Within MACE-MPA-0 (machine-learned potential), beta-tin nitride (-0.75% uniaxial strain along [11-20]) is found to have an atomic volume of 17 Å^3/atom.
Within rVV10, Ge (germanium) is found to have a calculated band gap E<sub>g</sub> of 0.0 eV.
Within DFT-PBEsol, WMoN<sub>2</sub> (Pmm2, No. 25) (-3% biaxial strain in the (100) plane) is found to have a ΔE vs. the undeformed cell of 46.45 meV/atom and a mean in-plane stress (negative in compression) of -25.67 GPa.
Within HSE06@PBE, LaLuTa<sub>2</sub>O<sub>8</sub> (C2, No. 5) is found to have a calculated band gap E<sub>g</sub> of 5.9 eV.
Within PET-MAD-S 1.6 (machine-learned potential), Li<sub>2</sub>Ca<sub>4</sub>ZnCd (R-3m, No. 166) is found to have an atomic volume of 28 Å^3/atom.
Within PET-MAD-S 1.6 (machine-learned potential), TaNbC<sub>2</sub> (P-6m2, No. 187) (-0.75% biaxial strain in the (0001) plane) is found to have an atomic volume of 11 Å^3/atom.
WMo2VSe8 (P-6m2) was studied in rVV10 (remark: doubtful: it includes the strain energy of another functional's geometry), where its ΔE<sub>f</sub> equals -0.5 eV atom⁻¹.
In<sub>4</sub>SbAs<sub>3</sub> (P-43m, No. 215) was studied in PW91, where its atomic volume equals 31 Å^3/atom.
HfZr<sub>2</sub>NbO<sub>8</sub> (Pmm2, No. 25) (-0.8% uniaxial strain along [001]) was studied in DFT-PBE, where its longest Hf bond length in the first coordination shell equals 2.072 Å and its mean ε<sub>trans</sub> equals 0.083 %.
Within rev-vdW-DF2+U, ZnCdO<sub>2</sub> (P4/mmm, No. 123) (+1.2% biaxial strain in the (100) plane) is found to have an atomic volume of 12 Å^3/atom.
As measured, unstrained ZrO2 (baddeleyite, P21/c) has a density of 5.69 g/cm³ (pigment, specific gravity). Within DFT-PBEsol, anatase-type zirconia (+3% uniaxial strain along [001]) is found to have an a-axis length of 3.962 Å, a cell length c of 10.98 Å, a crystallographic density D<sub>x</sub> of 4.749 g/cm^3, a ⟨d<sub>NN</sub>⟩ of 2.061 Å, a smallest first-neighbour distance of zirconium of 2.061 Å and a longest Zr bond length in the first coordination shell of 2.176 Å.
Within PET-OMAD-S (machine-learned potential), Si<sub>5</sub>C<sub>3</sub>Ge<sub>2</sub> (R3m, No. 160) (+3% biaxial strain in the (0001) plane) is found to have an atomic volume of 14 Å^3/atom.